Simulation summary

Within r²SCAN with HSE06 band edges, Pt on Al's site in Ga3AlP4 in P-43m (an ordered alloy) (remark: spin-orbit coupling matters here, and is left out; less sure for a partly filled d or f shell; a lower state may be missing; a charge may not be stable) is found to have a (0/+) thermodynamic transition level above the valence band edge of 0.83 eV, a (0/+) thermodynamic transition level below the conduction band edge of 1.46 eV, a (-/0) thermodynamic transition level above the valence band edge of 0.98 eV and a (-/0) thermodynamic transition level below the conduction band edge of 1.30 eV.
Within rev-vdW-DF2, an adatom of Sn on free-standing monolayer 1T-PtSe2 (remark: such values missed their lab check) is found to have a (+/2+) thermodynamic transition level above the valence band edge of -0.23 eV, a (+/2+) thermodynamic transition level below the conduction band edge of 1.53 eV, a vacuum-aligned ε(+2/+1) of -6.09 eV, a (0/+) thermodynamic transition level above the valence band edge of 0.29 eV, a (0/+) thermodynamic transition level below the conduction band edge of 1.01 eV and a vacuum-aligned ε(+1/0) of -5.57 eV.
Within DD-RSH-CAM, Mo<sub>i</sub> in rock-salt PbSe in Fm-3m, No. 225 (remark: a lower state may be missing; spin-orbit coupling matters here, and is left out; less sure for a partly filled d or f shell; this method missed its lab check) is found to have a (2+/3+) thermodynamic transition level above the valence band edge of 0.33 eV and a (2+/3+) thermodynamic transition level below the conduction band edge of 0.21 eV.
Ba on Zr's site in HfZrO4 in P-1 (an ordered alloy) was studied in HSE (remark: the host's gap may be too narrow), where its (0/4+) thermodynamic transition level above the valence band edge equals 0.92 eV, its (0/4+) thermodynamic transition level below the conduction band edge equals 4.53 eV, its (2-/0) thermodynamic transition level above the valence band edge equals 1.62 eV and its (2-/0) thermodynamic transition level below the conduction band edge equals 3.83 eV.
A B<sub>Si</sub>-Se<sub>Si</sub> pair in diamond cubic Si (total magnetic moment 0 μB for q = +1 and 1 μB for q = 0) was studied in HISS (remark: this method missed its lab check), where its (0/+) thermodynamic transition level above the valence band edge equals 1.17 eV and its (0/+) thermodynamic transition level below the conduction band edge equals 0.25 eV.
O<sub>C</sub> in 3C-SiC in F-43m, No. 216 (total magnetic moment 0 μB for q = +2 and 1 μB for q = +1) was studied in HSE, where its (+/2+) thermodynamic transition level above the valence band edge equals 1.90 eV and its (+/2+) thermodynamic transition level below the conduction band edge equals 0.33 eV.
Interstitial Mn in Si2CN4 in Aea2 was studied in DD-RSH-CAM (remark: a lower state may be missing; less sure for a partly filled d or f shell; this method missed its lab check), where its (+/2+) thermodynamic transition level above the valence band edge equals 3.95 eV, its (+/2+) thermodynamic transition level below the conduction band edge equals 3.51 eV, its (0/+) thermodynamic transition level above the valence band edge equals 4.54 eV, its (0/+) thermodynamic transition level below the conduction band edge equals 2.92 eV, its (-/0) thermodynamic transition level above the valence band edge equals 5.22 eV and its (-/0) thermodynamic transition level below the conduction band edge equals 2.24 eV.
Within r²SCAN with HSE06 band edges, Gd<sub>Ti</sub> in rhombohedral BaTiO<sub>3</sub> in R3m, No. 160 (remark: the host's gap is unsure; the carriers probably lie mostly on the host's atoms; this method missed its lab check; 4f levels left out) is found to have a (-/+) thermodynamic transition level above the valence band edge of 0.54 eV and a (-/+) thermodynamic transition level below the conduction band edge of 3.42 eV.
An Al<sub>Si</sub>-C<sub>Si</sub> pair in beta-Si<sub>3</sub>N<sub>4</sub> in P6<sub>3</sub>/m, No. 176 (spin magnetic moments of 1 and 0 μB in charge states 0 and -1, respectively, metastable in charge state 0) was studied in HSE, where its (-/0) thermodynamic transition level above the valence band edge equals 0.85 eV and its (-/0) thermodynamic transition level below the conduction band edge equals 4.92 eV.
isolated Cu adatom on an unsupported 1T-SnS<sub>2</sub> monolayer was studied in rev-vdW-DF2 (remark: at one charge the adatom has sunk in, nearly as a split interstitial; such values missed their lab check), where its (+/2+) thermodynamic transition level above the valence band edge equals -0.81 eV, its (+/2+) thermodynamic transition level below the conduction band edge equals 2.29 eV and its vacuum-aligned ε(+2/+1) equals -7.75 eV.
Within DD-r²SCAN, Cr<sub>Ge</sub> in rutile GeO<sub>2</sub> (lowest-energy structure taken separately for each charge) (remark: not checked against measurements) is found to have a (0/+) thermodynamic transition level above the valence band edge of 0.42 eV, a linear pressure coefficient of ε(+1/0) − E<sub>VBM</sub> of 3 meV/GPa and a ∂(E<sub>CBM</sub> − ε(+1/0))/∂P of 49 meV/GPa.
Within DD-RSH-CAM + a hydrogenic model with r²SCAN's band mass, Sn<sub>Sb</sub> in BiSbTe<sub>3</sub> in P2/m, No. 10 (chemically ordered alloy) (remark: an unsure finite-size correction; spin-orbit coupling matters here, and is left out; this method missed its lab check) is found to have a (-/0) thermodynamic transition level above the valence band edge of 0.00 eV and a (-/0) thermodynamic transition level below the conduction band edge of 0.47 eV.
Within HSE, a B<sub>Ga</sub>-Li<sub>Ga</sub> pair in wurtzite GaN in P6<sub>3</sub>mc, No. 186 (spin magnetic moments of 1 and 0 μB in charge states +1 and 0, respectively, metastable in charge state +1) (remark: the same atoms are lower as another defect) is found to have a (0/+) thermodynamic transition level above the valence band edge of 0.29 eV and a (0/+) thermodynamic transition level below the conduction band edge of 2.92 eV.
Within HSE, Li<sub>As</sub> in As<sub>2</sub>Se<sub>3</sub> in C2/m, No. 12 (Wyckoff letter i, multiplicity 4, bonded to 6 Se, mean bond length 2.68 Å) (remark: this method missed its lab check) is found to have a (2-/0) thermodynamic transition level above the valence band edge of 0.22 eV and a (2-/0) thermodynamic transition level below the conduction band edge of 0.80 eV.
An Al<sub>Hf</sub>-Al<sub>Hf</sub> pair in m-HfO<sub>2</sub> (total magnetic moment 1 μB for q = +1 and 0 μB for q = 0) was studied in DD-r²SCAN (remark: the same atoms are lower as another defect), where its (0/+) thermodynamic transition level above the valence band edge equals 1.32 eV and its (0/+) thermodynamic transition level below the conduction band edge equals 5.26 eV.
A C<sub>N</sub>-N<sub>O</sub> pair in Si<sub>2</sub>N<sub>2</sub>O in Cmc2<sub>1</sub>, No. 36 (lowest-energy structure taken separately for each charge) was studied in DD-r²SCAN (remark: not checked against measurements), where its (0/+) thermodynamic transition level above the valence band edge equals 1.69 eV, its linear pressure coefficient of ε(+1/0) − E<sub>VBM</sub> equals 19 meV/GPa and its ∂(E<sub>CBM</sub> − ε(+1/0))/∂P equals 44 meV/GPa.
Within DD-PBE0 on r²SCAN geometries, an additional cobalt atom in the amorphous ZrSiO<sub>4</sub> matrix (averaged over the lowest-energy site in each cell) (remark: not checked against measurements; a learned potential made the glass) is found to have a (2+/3+) thermodynamic transition level above the valence band edge of 1.35 eV and a (+/2+) thermodynamic transition level above the valence band edge of 4.64 eV.
Nb<sub>Ga</sub> in 3C-GaP (total magnetic moment 1 μB for q = +1 and 2 μB for q = 0) was studied in HSE, where its (0/+) thermodynamic transition level above the valence band edge equals 0.52 eV and its (0/+) thermodynamic transition level below the conduction band edge equals 1.74 eV.
free-standing BiOCl monolayer with an Au adatom was studied in dielectric-dependent range-separated hybrid r²SCAN (remark: depends on the cell's size; the same atoms are lower as another defect; one charge is never the lowest in HSE06 (negative U); such values missed their lab check), where its (-/0) thermodynamic transition level above the valence band edge equals 2.98 eV, its (-/0) thermodynamic transition level below the conduction band edge equals 1.95 eV and its vacuum-aligned ε(0/-1) equals -5.83 eV.
Within G₀W₀@r²SCAN + r²SCAN+rVV10 relaxation energies, interstitial B in orthorhombic Sb2Se3 in Pnma (remark: a lower state may be missing; not converged with the cell's size; not checked against measurements) is found to have a (+/3+) thermodynamic transition level above the valence band edge of 0.45 eV.
Hf on Al's site next to Y on Al's site in α-Al2O3 in R-3c (in its lowest form at each charge) was studied in r²SCAN (remark: its two charges lie on unlike sites or axes; not checked against measurements), where its (-/0) thermodynamic transition level above the valence band edge equals 6.67 eV, its linear pressure coefficient of ε(0/-1) − E<sub>VBM</sub> equals 22 meV/GPa and its ∂(E<sub>CBM</sub> − ε(0/-1))/∂P equals 28 meV/GPa.
Within HSE, Ca on Ga's site next to Cl on O's site in beta-Ga2O3 in C2/m (in its lowest form at each charge) (remark: its two charges lie on unlike sites or axes; not checked against measurements) is found to have a (+/2+) thermodynamic transition level above the valence band edge of 0.32 eV, a linear pressure coefficient of ε(+2/+1) − E<sub>VBM</sub> of 20 meV/GPa and a ∂(E<sub>CBM</sub> − ε(+2/+1))/∂P of 26 meV/GPa.
Within DD-RSH-CAM, As on Se's site in rhombohedral Bi2Se3 in R-3m (on the 6c site with 3 Bi neighbours at a mean 2.85 Å) (remark: spin-orbit coupling matters here, and is left out; a charge may not be stable; an unsure finite-size correction; this method missed its lab check) is found to have a (-/5+) thermodynamic transition level above the valence band edge of 0.17 eV and a (-/5+) thermodynamic transition level below the conduction band edge of 0.58 eV.
Within DD-r²SCAN, Na<sub>In</sub> in bixbyite In<sub>2</sub>O<sub>3</sub> (on In bonded to 6 O at 2.19 Å on average, magnetization 1 μB per cell at charge +1 and 0 μB per cell at charge 0) (remark: the same atoms are lower as another defect; the host itself traps this carrier about as well) is found to have a (0/+) thermodynamic transition level above the valence band edge of 0.98 eV and a (0/+) thermodynamic transition level below the conduction band edge of 2.54 eV.